Computed values

[r2SCAN+rVV10] Y:ZrO2 in the antipolar Pbca phase, 6.25 cation% Y, with compensating V_O on 1.56% of O sites, clamped to the polar phase's (111) plane at +3% biaxial strain, in its own lowest orientation, one quasi-random Zr30Y2O63 cell (remark: not checked against measurements): computed band gap (counting any defect levels) = 4.1 eV
[HSE06 on r2SCAN+rVV10 geometries] Lu/Ta co-substituted Pca2₁ HfO2 (Lu on 6.25% of cation sites, Ta on 6.25% of cation sites), stress-free, one quasi-random Hf28Lu2Ta2O64 cell, uniform polarization reversal with the polar and spacer layers swapping roles (remark: not checked against measurements; may be too low, as this method's own top may lie elsewhere; another path to the same state is lower): switching barrier = 39.3 meV per formula unit
[LAK on r2SCAN geometries] amorphous In-Zn oxide (In:Zn = 1:5), H atom (neighbours Zn at 1.63 Å (which has 3 O), Zn at 1.72 Å (3 O); nearest O at 2.42 and 2.96 Å) at an O vacancy holding one H (charge +1; as H on metal; the missing O was bonded to 4 Zn; nearest metals Zn at 1.9 Å, Zn at 2.0 Å, Zn at 2.0 Å, Zn at 2.8 Å and Zn at 3.1 Å) (remark: such values missed their lab check, which had only other elements; a learned potential made the glass): quadrupole coupling C_Q of ²H = 0.057 MHz, field-gradient asymmetry η = 0.62
[DFT (PBEsol)] W_4/β-Si3N4(10-10) with surface NH2 and NH densities of 4.5 and 4.5 nm⁻², respectively, lowest form found, unreacted with the surface (remark: the same calculation in r2SCAN+rVV10 missed its lab check; may include a change of the surface itself; rests on an intact structure that is metastable against reacting with the surface): binding energy per atom against isolated adatoms (positive if bound) = 4.20 eV, energy to detach one atom as an isolated adatom = 5.82 eV